Simulation summary

rhombohedral SrAg₆F₈ (No. 148), ε_[11̄00] = -3%, uniaxial; PBEsol; strain energy per atom: 0.611 meV atom⁻¹; σ (uniaxial, tension positive): -0.416 GPa
tetragonal Ti₃Pd₅ (No. 123), (110) biaxial strain, ε = -0.8%; PET-MAD-S 1.6 (machine-learned potential); strain energy per atom: 1.965 meV atom⁻¹; average in-plane normal stress (+ tensile, − compressive): -2.588 GPa
thortveitite-type Sc₂Ge₂O₇ (No. 12), (100) biaxial strain, ε = +1.5%; MACE-MPA-0 (machine-learned potential); strain energy per atom: 3.434 meV atom⁻¹; average in-plane normal stress (+ tensile, − compressive): 2.823 GPa
tetragonal Mg₃Cu₂In (No. 123), (001) biaxial strain, ε = +1.5%; HSE12 (remark: doubtful: this method may have relaxed the cell to another structure than the given one); strain energy per atom: 2.947 meV atom⁻¹; average in-plane normal stress (+ tensile, − compressive): 1.410 GPa
GaAlTeS (P3m1), -0.8% biaxial strain in the (0001) plane; PET-OMAD-S+D3(BJ) (machine-learned potential); strain energy per atom: 0.941 meV atom⁻¹; average in-plane normal stress (+ tensile, − compressive): -0.817 GPa
zincblende InN, ε_[110] = +1%, uniaxial; SOGGA11; strain energy per atom: 0.525 meV atom⁻¹; σ (uniaxial, tension positive): 1.122 GPa
orthorhombic Na₂PtSe₂ (No. 36), ε_[010] = +2.4%, uniaxial; r²SCAN; strain energy per atom: 1.325 meV atom⁻¹; σ (uniaxial, tension positive): 0.762 GPa
trigonal Al₃P₂As (No. 156), under uniaxial strain of +1.5% in the [11̄00] direction, other dimensions fixed; r²SCAN; strain energy per atom: 2.364 meV atom⁻¹; σ (uniaxial, tension positive): 2.366 GPa
trigonal GaAl₂N₃ (No. 156), (0001) biaxial strain, ε = -1%; PET-OMat-S (machine-learned potential); strain energy per atom: 3.164 meV atom⁻¹; average in-plane normal stress (+ tensile, − compressive): -4.679 GPa
trigonal Zn₂STe (No. 156), (112̄0) biaxial strain, ε = -1.2%; PBEsol; strain energy per atom: 2.339 meV atom⁻¹; average in-plane normal stress (+ tensile, − compressive): -1.329 GPa
Sc2IrCu (Fm-3m), +1.6% biaxial strain in the (110) plane; MACE-MPA-0 (machine-learned potential); strain energy per atom: 4.817 meV atom⁻¹; average in-plane normal stress (+ tensile, − compressive): 2.750 GPa
tetragonal In₄AsPSb₂ (No. 82), ε_[001] = +2%, uniaxial; SOGGA; strain energy per atom: 1.550 meV atom⁻¹; σ (uniaxial, tension positive): 0.854 GPa
trigonal HfZr₂C₃ (No. 156), (0001) biaxial strain, ε = +1.6%; SevenNet-l3i5 (machine-learned potential); strain energy per atom: 5.353 meV atom⁻¹; average in-plane normal stress (+ tensile, − compressive): 3.215 GPa
cubic Mg₂SiO₄ (No. 227), ε_[111] = -1.5%, uniaxial; PBEsol; strain energy per atom: 2.215 meV atom⁻¹; σ (uniaxial, tension positive): -4.714 GPa
4H-Ag (P63/mmc), -1.2% uniaxial strain along [11-20]; GFN1-xTB (tight binding); strain energy per atom: 0.342 meV atom⁻¹; σ (uniaxial, tension positive): -0.622 GPa
rhombohedral NaBi₂TaO₆ (No. 146), (101̄0) biaxial strain, ε = -3%; SevenNet-l3i5 (machine-learned potential); strain energy per atom: 7.082 meV atom⁻¹; average in-plane normal stress (+ tensile, − compressive): -2.612 GPa
NiAs-type BaO, ε_[11̄00] = +1.2%, uniaxial; rigid-ion Morse (force field); strain energy per atom: 0.510 meV atom⁻¹; σ (uniaxial, tension positive): 0.656 GPa
Ba2AuO2Cl (R-3m), -1% biaxial strain in the (11-20) plane; PBEsol; strain energy per atom: 0.993 meV atom⁻¹; average in-plane normal stress (+ tensile, − compressive): -0.634 GPa
triclinic Nb₂O₂IBr₃ (No. 1), under uniaxial strain of +3% in the [010] direction, other dimensions fixed; CHGNet 0.3.0+D3(BJ) (machine-learned potential); strain energy per atom: 0.101 meV atom⁻¹; σ (uniaxial, tension positive): 1.110 GPa
orthorhombic V₂MoO₈ (No. 35), ε_[001] = -2%, uniaxial; CHGNet 0.3.0 (machine-learned potential); strain energy per atom: 0.987 meV atom⁻¹; σ (uniaxial, tension positive): -1.175 GPa
CuC2N3 (Cmcm), +2% biaxial strain in the (001) plane; optB88-vdW; strain energy per atom: 1.133 meV atom⁻¹; average in-plane normal stress (+ tensile, − compressive): 0.675 GPa
rhombohedral graphite (C) (No. 166), ε_[112̄0] = +2%, uniaxial; GFN1-xTB (tight binding); strain energy per atom: 11.05 meV atom⁻¹; σ (uniaxial, tension positive): 20.50 GPa
trigonal ZnHgTe₂ (No. 156), (112̄0) biaxial strain, ε = +3%; WC; strain energy per atom: 12.84 meV atom⁻¹; average in-plane normal stress (+ tensile, − compressive): 2.148 GPa
monoclinic BeCu₂BrCl₃ (No. 8), (010) biaxial strain, ε = -0.8%; PBEsol; strain energy per atom: 0.442 meV atom⁻¹; average in-plane normal stress (+ tensile, − compressive): -0.439 GPa
trigonal CsYSnCl₆ (No. 149), (0001) biaxial strain, ε = -2.25%; PET-OMAD-S (machine-learned potential); strain energy per atom: 2.900 meV atom⁻¹; average in-plane normal stress (+ tensile, − compressive): -0.549 GPa
zincblende AlN, (001) biaxial strain, ε = -3%; WC; strain energy per atom: 18.34 meV atom⁻¹; average in-plane normal stress (+ tensile, − compressive): -9.377 GPa
Cd3PBrI2 (Pm), +0.75% uniaxial strain along [010]; PBEsol; strain energy per atom: 0.204 meV atom⁻¹; σ (uniaxial, tension positive): 0.257 GPa
γ-Si₃N₄ (No. 227), under uniaxial strain of +2.4% in the [001] direction, other dimensions fixed; LAK; strain energy per atom: 7.872 meV atom⁻¹; σ (uniaxial, tension positive): 12.55 GPa
Mg2AgAlSe4 (I-42m), +0.8% biaxial strain in the (001) plane; PET-OMAD-S (machine-learned potential); strain energy per atom: 0.493 meV atom⁻¹; average in-plane normal stress (+ tensile, − compressive): 0.383 GPa
orthorhombic PbCd₂S₃ (No. 44), ε_[001] = +1.5%, uniaxial; PBEsol; strain energy per atom: 0.300 meV atom⁻¹; σ (uniaxial, tension positive): 0.238 GPa
rhombohedral Pb₄SSe₂Te (No. 160), (112̄0) in-plane biaxial strain of +3%, no out-of-plane cell relaxation; GFN1-xTB (tight binding); strain energy per atom: 21.82 meV atom⁻¹; average in-plane normal stress (+ tensile, − compressive): 3.846 GPa
Ca2AuCuP2 (P-6m2), -0.5% biaxial strain in the (10-10) plane; SevenNet-0 (machine-learned potential); strain energy per atom: 0.269 meV atom⁻¹; average in-plane normal stress (+ tensile, − compressive): -0.428 GPa